DFT results

## wolframite-type InVO₄
HSE06 results
calculated least direct gap: 3.05 eV

## Sc2Os [I4/mmm]
PBE results
energy of formation: -0.39 eV per atom